Simulation summary

r²SCAN+rVV10 gives TmAgTe2 in P-3m1 an incompressibility of 57 GPa. r2SCAN predicts that CuNi₃O₆ in Cmmm has an incompressibility of 222 GPa. r2SCAN gives Ni₃Be₂Si₂ in R-3m an incompressibility of 184 GPa. r2SCAN predicts that Ni₄SiB in P-6 has an incompressibility of 235 GPa. r2SCAN predicts that TeSe2 in P2/c has an incompressibility of 11 GPa. r2SCAN gives Ca₃MgNi₈O₁₆ in Pm an incompressibility of 190 GPa. r2SCAN gives Cs₂Cd₅SnSe₈ in C2/c an incompressibility of 28 GPa. r²SCAN+rVV10 predicts that CuIn in P63/mmc has an incompressibility of 88 GPa. r²SCAN+rVV10 predicts that MgHBr in R-3m has an incompressibility of 23 GPa. r2SCAN gives Hf₂Te in Pnma an incompressibility of 117 GPa. r2SCAN predicts that CsGaP₂ in P2₁2₁2₁ has an incompressibility of 34 GPa. r2SCAN predicts that Sr4YRh5Al20Si10 in P4/m has an incompressibility of 98 GPa. r2SCAN predicts that NiO2 in C2/m has an incompressibility of 197 GPa. r2SCAN gives NdHfSi₄C₂N₅ in Cc an incompressibility of 199 GPa. r²SCAN+rVV10 predicts that Mg₃GeTe₄ in R-3m has an incompressibility of 53 GPa. r²SCAN+U gives Fe2Cr3O12 in P21/c an incompressibility of 27 GPa. r2SCAN gives InSn₃ in P-4m2 an incompressibility of 38 GPa. r2SCAN predicts that BaC3F in P-3m1 has an incompressibility of 118 GPa. r²SCAN+rVV10 predicts that InAlSb2 in I-42d has an incompressibility of 52 GPa. r2SCAN predicts that ZnGeTeO₆ in P4₂nm has an incompressibility of 206 GPa. r2SCAN predicts that Li₂MgHfNb₂W₃O₁₈ in P1 has an incompressibility of 105 GPa. r2SCAN gives Na₂W₂O₅N in P4/mmm an incompressibility of 232 GPa. r2SCAN gives Na6SrBi2Mg2HgO12 in P2 an incompressibility of 85 GPa. r2SCAN predicts that SmEr₉Bi₂Pt₂Sn₇Ge₂SiO₄₂ in C2/m has an incompressibility of 199 GPa.